We ran HSE06 on O vacancy with added S near the amorphous SiO2/amorphous InGaZnO4 interface (model 2) (within non-crystalline InGaZnO4, 0.5 Å from interface no. 1) (remark: one site in one model) and found that its net spin magnetic moment in charge state +3 is 1 Bohr magnetons, its length of the shortest bond formed by the S atom, with O, charge state +3 is 1.544 Å, its IAO charge of the S atom, charge state +3 is 0.55 e and its maximum on-site spin moment from Hirshfeld partitioning, on S, charge state +3 is 0.62 Bohr magnetons. We ran HSE06 on a Si vacancy with added 4 H near the interface of SiO2 on the polar faces of 4H-SiC (3.2 Å into the 4H-SiC from interface 1, the Si face, (0001), of 4H-SiC against SiO2) (remark: one site in one model) and found that its net spin magnetic moment in charge state 0 is 0.00 Bohr magnetons. We ran HSE06 on a Si dangling bond (backed by three Si) near the interface of SiO2 on Si(001) under 1.5% biaxial compression (0.9 Å into the Si from interface 2) (remark: one site in one model) and found that its net spin magnetic moment in charge state +1 is 0.00 Bohr magnetons, its shortest bond length of the Si atom, to Si, charge state +1 is 2.294 Å and its IAO charge of the Si atom, charge state +1 is 0.27 e. We ran HSE06 on an adatom of Ge on free-standing monolayer 2H-WSe2 (remark: such sites, shapes and spins missed their lab check) and found that its N_↑ − N_↓ (q = -1) is 1 Bohr magnetons, its d_min(Ge–Se) in charge state -1 is 2.47 Å, its perpendicular height of the Ge atom above the sheet's outermost atomic plane for q = -1 is 2.42 Å and its net Bader charge of Ge in the -1 charge state is 0.03 e. We ran HSE06 on near-interface Ti_Hf in an a-HfO2/a-SiO2 stack (distance to interface 2 = 0.4 Å, in a-HfO2, O coordination number 7) (remark: one site in one model) and found that its net spin magnetic moment in charge state -4 is 2 Bohr magnetons, its length of the shortest bond formed by the Ti atom, with O, charge state -4 is 2.136 Å, its IAO charge of the Ti atom, charge state -4 is 0.99 e and its maximum on-site spin moment from Hirshfeld partitioning, on Ti, charge state -4 is 1.63 Bohr magnetons.